Computed values

Cu3TeS3Cl in R3m, -1.6% biaxial strain in the (10-10) plane / CHGNet 0.3.0 (machine-learned potential) / strain-induced change in total energy: 0.896 meV/atom / mean biaxial stress (tension positive): -0.489 GPa